First-principles data

Rb4MgCdSn2 (C2/m) by r2SCAN shifted to the HSE06 gap → calculated optical absorption onset relative to Eg 0.39 eV, direct absorption onset at α = 10 μm⁻¹ 1.60 eV, direct optical absorption coefficient α at λ = 589 nm 53 per μm, η_max of an ideal 0.5 μm thick solar cell (direct transitions only) 12.5 %
monoclinic Rb₂IrCl₂F₄ (C2/m) by r2SCAN shifted to the HSE06 gap → calculated optical absorption onset relative to Eg 0.06 eV, direct absorption onset at α = 10 μm⁻¹ 5.63 eV, direct optical absorption coefficient α at λ = 589 nm 0.00 per μm, η_max of an ideal 0.5 μm thick solar cell (direct transitions only) 5.9 %
monoclinic CaGe₃S₄ (Pm) by r2SCAN+rVV10 shifted to the HSE06 gap → calculated optical absorption onset relative to Eg 0.03 eV, direct absorption onset at α = 10 μm⁻¹ 2.04 eV, direct optical absorption coefficient α at λ = 589 nm 10 per μm, η_max of an ideal 0.5 μm thick solar cell (direct transitions only) 31.2 %
rhombohedral CdAl₄Sb₄S (R3m) by r2SCAN+rVV10 shifted to the HSE06 gap → calculated optical absorption onset relative to Eg 0.42 eV, direct absorption onset at α = 10 μm⁻¹ 2.94 eV, direct optical absorption coefficient α at λ = 589 nm 2.5 per μm, η_max of an ideal 0.5 μm thick solar cell (direct transitions only) 22.2 %
MgB4 (Pnma) by r2SCAN shifted to the HSE06 gap → calculated optical absorption onset relative to Eg 0.44 eV, direct absorption onset at α = 10 μm⁻¹ 2.32 eV, direct optical absorption coefficient α at λ = 589 nm 8.3 per μm, η_max of an ideal 0.5 μm thick solar cell (direct transitions only) 15.1 %
monoclinic AgGaTeSe (Cc) by r2SCAN+rVV10 shifted to the HSE06 gap → calculated optical absorption onset relative to Eg 0.18 eV, direct absorption onset at α = 10 μm⁻¹ 2.44 eV, direct optical absorption coefficient α at λ = 589 nm 5.6 per μm, η_max of an ideal 0.5 μm thick solar cell (direct transitions only) 28.5 %
K2TlAuCl6 (P-1) by r2SCAN+rVV10 shifted to the HSE06 gap → calculated optical absorption onset relative to Eg 0.53 eV, direct absorption onset at α = 10 μm⁻¹ 1.85 eV, direct optical absorption coefficient α at λ = 589 nm 22 per μm, η_max of an ideal 0.5 μm thick solar cell (direct transitions only) 17.3 %
monoclinic PbWF₅ (C2/c) by r2SCAN+U shifted to the HSE06 gap → calculated optical absorption onset relative to Eg 0.68 eV, direct absorption onset at α = 10 μm⁻¹ 5.67 eV, direct optical absorption coefficient α at λ = 589 nm 0.00 per μm, η_max of an ideal 0.5 μm thick solar cell (direct transitions only) 2.9 %